{"compound": "gaseous HCl", "method": "PBE0-D3(BJ)", "d_Cl-H [Å]": 1.28}
{"compound": "Cl on O's site in a stack of amorphous HfO2 between W(110) electrodes with 6.2 more O per nm²", "system": "1.6 Å from the electrode's outer plane at interface 1, at a site bonded to 1 Hf + 2 W, 8.8×10¹³ per cm²", "method": "GGA-PBEsol", "remark": "one site in one model", "number of electrons the electrode gains from the defect, from Bader analysis": 0.58, "atoms-in-molecules (AIM) net charge on the chlorine atom [e]": -0.67}
{"compound": "β-LiAg", "space_group": "Pm-3m", "method": "LAK", "remark": "not checked against measurements", "ρ₀λ product (constant mean free path approximation) [×10⁻¹⁶ Ω m²]": 9.51}
{"compound": "clean Si(001)-2×1", "system": "reaction SiH3CH3(g) → SiH2CH3* + H* (dissociative adsorption) at neighbouring atoms of two dimers in one row (bare Ge and bare Ge), 2.36 nm² cell", "method": "r²SCAN+rVV10", "R(Si-Ge) in the transition-state geometry, new bond [Å]": 2.80, "R(H-Ge) in the transition-state geometry, new bond [Å]": 1.77, "R(Si-H) in the transition-state geometry, bond broken [Å]": 1.76, "lower bound on the imaginary vibrational wavenumber of the transition state [cm^-1]": 292}
{"compound": "an isolated pair of neutral Co and Pt atoms", "system": "lowest electronic state found, relative to the separate atoms", "method": "scalar-relativistic CCSD(T)", "remark": "not checked against measurements; lacks spin-orbit coupling, which matters here", "interaction potential at an internuclear distance of 1 Å [eV]": 149.0, "interaction potential at an internuclear distance of 1.1 Å [eV]": 91.06, "interaction potential at an internuclear distance of 1.2 Å [eV]": 55.84, "interaction potential at an internuclear distance of 1.3 Å [eV]": 34.01, "interaction potential at an internuclear distance of 1.4 Å [eV]": 20.30}
{"compound": "Al-doped rutile TiO2 with 2 Al replacing Ti and 1 O vacancy per 8 formula units", "system": "lowest arrangement found, (101) film at 0% biaxial strain, space group Cm, the ideal rutile cell's axes", "method": "LDA", "remark": "the same calculation in PBEsol on the r2SCAN+rVV10 structure missed its lab check", "ε∞ along a": 5.63, "ε∞ along b": 5.63, "clamped-ion dielectric constant in the c direction": 6.55}
{"compound": "an isolated pair of neutral Ni atoms", "system": "lowest electronic state found, spin-unrestricted", "method": "scalar-relativistic CCSD(T)", "remark": "unlike r2SCAN's", "N↑ − N↓ at 1.2 Å separation": 0.00, "N↑ − N↓ at 1.3 Å separation": 0.00}
{"compound": "transition state of the gas-phase reaction Hf(CH3O)3Cp + Si(NH2)4 → Hf(CH3O)3(NH2) + Si(NH2)3(cyclo[CHCHCHCHCH])", "system": "singlet path, step 1 of 2; second reactant: a molecular model of an amino group; surface modeled: silicon nitride", "method": "ωB97X-D3(BJ)", "remark": "another of the model's groups binds in the highest saddle, which may lie too low", "separation of the silicon and carbon atoms between which the reaction forms a bond [Å]": 2.43, "Mayer bond order of the new Si–C bond made by the reaction": 0.37}
{"compound": "oxygen interstitial (O_i) in amorphous In-Zn oxide with In:Zn = 2:1", "system": "mean over 4 sites with 2 In + 2 Zn around the defect's anion, Fermi level at the conduction band minimum, against ½O2", "method": "HSE", "remark": "a learned potential made the glass; not checked against measurements, and a related check on crystals missed", "formation energy in charge state -2 [eV]": -0.38}
{"compound": "SiH3 adsorbed on bare TiN(100)", "system": "coverage 0.86 per nm², intact", "method": "vdW-DF2", "remark": "the same calculation in r2SCAN+rVV10 missed its lab check", "ΔE_ads (negative means binding) [eV]": -1.83}
{"compound": "Ge–Si bond oxidation in GeH(OH)2-SiH3 (SiGe model cluster) by aqueous HO2⁻", "system": "3 extra explicit H2O, [etchant] = 1 M, multistep oxidation pathway", "method": "r²SCAN-D4/SMD//B3LYP-D4", "remark": "this method missed its lab check; ωB97M-V's barriers for Ge and SiGe are far above those from measured etch rates", "maximum Gibbs energy rise from the reactants or any minimum to a later transition state at 25 °C [kJ mol⁻¹]": 15.2, "log10 of the pseudo-first-order Eyring rate constant per bond in s⁻¹ at 25 °C and 1 mol/L etchant": 10.1}
{"compound": "indium gallium oxide (amorphous, 3 In per 1 Ga)", "system": "O vacancy (charge +1; the missing O was bonded to 4 In; nearest metals In at 2.0 Å, In at 2.3 Å, In at 2.6 Å, In at 3.4 Å and In at 3.9 Å)", "method": "LAK on r²SCAN geometries", "remark": "not checked against measurements; a learned potential made the glass; it may ionize in a larger cell; this form is never the stable one in HSE06", "rms EPR linewidth ΔB_rms (whole pattern, In, Ga and H hyperfine structure) [mT]": 212.9, "standard deviation of the complete electron paramagnetic resonance line shape from hyperfine coupling to all indium, gallium and hydrogen nuclei but the single largest contributor [mT]": 56.0, "PR_spin (fraction of cell, ≈180 atoms)": 0.056}